Simulation summary

Crystal, Space group, System, Method, Result
Ag2SiS3, P21/c, "Sb substituting for S (site 3 of 3), 1 in 12", HSE, theoretical largest spacing between adjacent energy levels near the Fermi level 1.154 eV; theoretical energy of the lowest unoccupied state relative to the highest occupied state 0.804 eV; net spin magnetization integrated over the cell 1 μB; max. atomic spin moment ms 0.230 μB
KFeSe2, C2/c, -, r²SCAN, lattice constant a 7.347 Å; lattice constant b 11.77 Å; unit cell dimension c 5.659 Å
Ta2NbGe2, P4/mbm, "(100) surface, 10.2 Å film", PBEsol+DMFT, highest long-lived on-site d-electron moment in the paramagnetic (PM) phase 0.091 μB; maximum equal-time d-shell moment 1.734 μB; effective mass enhancement 1.037
Ca4MnHgO6, C2/m, -, HSE, formation enthalpy -2.33 eV per atom